amorphous InGaZnO4 (a-InGaZnO4), Ga atom (bonded to 4 O; 3.28 Å from the defect) at an O vacancy holding one H (charge -1; as H on metal; the missing O was bonded to 3 In and 1 Ga; nearest metals Ga at 1.5 Å, Zn at 1.9 Å, Ga at 2.2 Å, Zn at 3.2 Å and Ga at 3.3 Å) by r2SCAN (remark: not checked against measurements; a learned potential made the glass; metals trap two of the electrons, and in HSE06 such forms are almost never as stable as charge +1; without the cell's charged background, about 0.2 eV higher per unit of positive charge; with the core hole its sign may differ) -> initial-state Ga 1s core-level binding energy shift relative to the Ga average in the defect-free film 0.03 eV, change in the atom's initial-state Ga 1s binding energy on introducing the defect 0.00 eV